First-principles data

DFT (PBE) predicts that LiAg3O2 in Ibam (+1% isotropic strain within the (001) plane) has an electron effective mass of 1.23 electron masses. AM05 gives anhydrite II (calcium sulfate) (-1.6% isotropic strain within the (001) plane) an electron effective mass of 0.53 electron masses. rev-vdW-DF2 gives ordered GaSe0.25S0.75 in P-3m1 (ordered, space group P-3m1, 17% unlike pairs) an electron effective mass of 0.17 electron masses. DFT (PBE) gives a sheet of Sc2SeTe2 (uniaxial ΔL/L0 = +2% along the in-plane direction orthogonal to a shortest lattice vector) (remark: doubtful) an electron effective mass of 0.56 electron masses. DFT (PBEsol) predicts that AgAlSeS in I212121 has an electron effective mass of 0.17 electron masses. DFT (PBEsol) predicts that a sheet of MoSSe (+3% in-plane biaxial strain) has an electron effective mass of 0.42 electron masses. AM05 gives cubic perovskite yttrium orthoaluminate in Pm-3m an electron effective mass of 0.45 electron masses. GFN1-xTB (tight binding) gives SnSi7C8 in Cm (-1.5% uniaxial strain along [001]) (remark: doubtful) an electron effective mass of 0.59 electron masses. DFT (PBE) predicts that ZrSn2SiO8 in C2/m has an electron effective mass of 0.30 electron masses. DFT (PBEsol) gives YSc2In2N5 in R-3m (+0.5% isotropic strain within the (11-20) plane) (remark: doubtful) an electron effective mass of 0.56 electron masses. PBEsol+D3 gives KGaSe2 in I-42d an electron effective mass of 0.26 electron masses. DFT (PBEsol) gives Mg2Sb3AsO12 in Cmm2 an electron effective mass of 0.27 electron masses.